Simulation summary

Q: What does HSE12s give for a K_Sr center (next to 1 Br, 2 Cl and 3 P) in monoclinic Sr4P2ClBr (P2/m, No. 10) (substituted fraction x = 1/16)?
A: The computed largest energy gap near the Fermi level is 1.330 eV, the computed ε(lowest unoccupied) − ε(highest occupied) is 0.359 eV, the total spin moment per cell is 1 μ_B and the maximum local spin moment is 0.343 μ_B.

Q: What does HSE06 give for a Re_Ge center in orthorhombic Ge2N2O (Cmc21, No. 36) (8.33% Re-doped)?
A: The computed largest energy gap near the Fermi level is 2.140 eV, the computed ε(lowest unoccupied) − ε(highest occupied) is 1.761 eV, the total spin moment per cell is 1 μ_B and the maximum local spin moment is 0.455 μ_B.

Q: What does HSE06 give for tetragonal In3Ga5Sb8 (P-4m2, No. 115)?
A: The computed largest energy gap near the Fermi level is 0.399 eV and the computed ε(lowest unoccupied) − ε(highest occupied) is 0.399 eV.

Task: estimate the HISS result for a neutral Sc_In center in trigonal YSc3In2N6 (P-3m1, No. 164) (36 atoms/cell).
Answer: computed largest energy gap near the Fermi level 2.471 eV and computed ε(lowest unoccupied) − ε(highest occupied) 2.471 eV